Simulation summary

Within mBEEF, a neutral S-on-Se antisite (site 4 of 7) in Ti2Pt2SSe7 (P3m1) (36-atom cell) is found to have a density of states N(E) averaged over approximately E_F ± 0.4 eV of 0.291 states/eV per atom.
Within PBEsol, the (001) face of Fe2Ir (C2/m) (17.5 Å thick film) is found to have a total magnetic moment per atom of 1.62 μ_B/atom.
Within rVV10, NbW3Se5Te3 (P3m1) is found to have a density of states N(E) averaged over approximately E_F ± 0.4 eV of 0.274 states/eV per atom.
Within HSE06, Mn substituting for V in VW2Si6 (I4/mmm) (1 in 4) is found to have a ΔE_sub of 1.97 eV.
Within r2SCAN, Ti11PdIr4 (Cc) (two solute atoms far from each other) is found to have a minimum Pd–Pd separation of 4.683 Å.
A sheet of AsP3 (Pm) (4 layers) was studied in r2SCAN+D3(BJ) (remark: doubtful: the cell's symmetry or starting geometry may have kept it from a lower structure), where its average interlayer spacing equals 4.086 Å.
The (010) surface of InGa3PAs3 (P1) (6.0 Å film) was studied in r2SCAN, where its ionization potential (IP) equals 5.29 eV.
Within r2SCAN, the (101) face of Ti3FeRh2 (P4/mmm) (8.4 Å thick film) is found to have a density of states N(E) averaged over approximately E_F ± 0.2 eV of 0.736 states/eV per atom.
Within PBEsol, In3As2Sb (Cmc21) is found to have an E_f of -0.13 eV per atom.
Within HSE06+D3(BJ), Cl replacing Se (Cl_Se) (site 1 of 3) in ordered GaSe0.375S0.625 (P1) (1 of 6 replaced) is found to have a computed maximum bandgap in the neighbourhood of the Fermi energy of 0.944 eV.
Within HSE06, Cl replacing S (Cl_S) in Li2CuAsS4 (I-42m) (1 of 20 replaced) is found to have a cell parameter a of 5.333 Å, a lattice parameter c of 11.09 Å, a ⟨d⟩ from the doped site to its 4 NNs of 2.486 Å and a ΔV/V (per-atom volumes) of 1.481 %.
Within r2SCAN, the (100) face of Ba2HgSbBi (Cmc21) (4.9 Å thick film) is found to have an average nearest-neighbor distance of 3.031 Å, a film thickness (nucleus to nucleus) of 7.545 Å and a shortest interatomic contact of 2.810 Å.
Au12Ge (Im-3) was studied in PET-OMat-S (machine-learned potential), where its bulk modulus K equals 122 GPa.
Within r2SCAN, a neutral vacancy on the Ni sublattice (V_Ni) (site 1 of 5) in FeNi5 (Amm2) (simulation box of 36 atoms) is found to have a density of states N(E) averaged over approximately E_F ± 0.4 eV of 0.970 states/eV per atom, a spin polarization near the Fermi level of -69.50 %, a total magnetic moment per cell of 37.95 Bohr magnetons and a maximum local spin moment of 3.080 Bohr magnetons.
Within TM, Sc substituting for Hf in Ba2HfTe4 (P21/m) (1 in 4) (remark: doubtful: it includes the strain energy of another functional's geometry) is found to have a ΔE_sub of -0.24 eV.
Within r2SCAN+SOC, TaMo3 (Immm) is found to have a density of states N(E) averaged over approximately E_F ± 0.4 eV of 0.479 states/eV per atom.
A neutral Zr antisite on the Cu site (Zr_Cu) in Zr2CuTe4 (Fd-3m) (28-atom cell, chemical potentials of the pure elements) was studied in HSE06 (remark: doubtful: it includes the strain energy of another functional's geometry), where its formation enthalpy equals 1.12 eV.
Ni replacing In (Ni_In) in AuIn2 (Fm-3m) (1 of 16 replaced) was studied in SevenNet-0 (machine-learned potential), where its ΔE_sub equals 1.36 eV.
Within PBEsol+DMFT, the (110) surface of Ta3Mo2Fe (P4/mmm) (4.5 Å film) is found to have a largest screened d-shell local moment in the paramagnetic phase of 0.423 Bohr magnetons, a largest instantaneous d-electron local moment of 1.823 Bohr magnetons and an effective mass enhancement of 1.173.
The (010) face of scandium niobate (C2/c) (10.5 Å thick film) was studied in HSE06 (remark: doubtful: the cells may differ in a second way, such as a distortion that only some of them made, so their differences needn't come from the stated change), where its electron affinity χ equals 2.56 eV.
W2V2S5Se3 (P3m1) was studied in HSE06+D3(BJ), where its density of states N(E) averaged over approximately E_F ± 0.4 eV equals 0.049 states/eV per atom, its spin polarization near the Fermi level equals 44.67 % and its maximum local spin moment equals 1.127 Bohr magnetons.
NbAu2Zn3 (P4/mmm) was studied in PBEsol, where its bulk modulus K equals 150 GPa.
Ga replacing Zn (Ga_Zn) (12-fold site) in C14 TiZn2 (P63/mmc) (1 of 24 replaced) was studied in HSE06 (remark: doubtful), where its total magnetic moment per cell equals 17.95 Bohr magnetons.
Ta2Mn (I4/mmm) was studied in HSE06 (remark: doubtful: it includes the strain energy of another functional's geometry), where its E_f equals 0.25 eV per atom.
Within PBEsol, Y8FeSb3Te2Se2 (C2/m) is found to have an E_f of -1.19 eV per atom.
Sc4BiS2 (P21/m) was studied in HSE06, where its density of states N(E) averaged over approximately E_F ± 0.4 eV equals 0.401 states/eV per atom.
A sheet of WSeTe (C2/m) (2 ML) was studied in HLE17, where its WF equals 5.84 eV.
ordered ScTe0.25Se0.75 (Pmmm) was studied in MS-B86bl, where its density of states N(E) averaged over approximately E_F ± 0.4 eV equals 0.623 states/eV per atom.
The (11-20) face of Ba2PdCuP2 (P-6m2) (4.2 Å thick film) was studied in GAM, where its density of states N(E) averaged over approximately E_F ± 0.2 eV equals 0.507 states/eV per atom.
A neutral Bi antisite on the Sr site (Bi_Sr) in LiSrBi (Pnma) (24-atom cell, chemical potentials of the pure elements) was studied in r2SCAN, where its formation enthalpy equals 2.95 eV.
Within HSE06, a neutral Sc interstitial (Sc_i) in Sc3Ge2 (R-3) (30-atom supercell, Sc-rich conditions) (remark: doubtful: it includes the strain energy of another functional's geometry) is found to have a formation enthalpy of 0.90 eV.
The (110) face of MoCu (P4/mmm) (3.6 Å thick film) was studied in HSE06, where its WF equals 4.28 eV.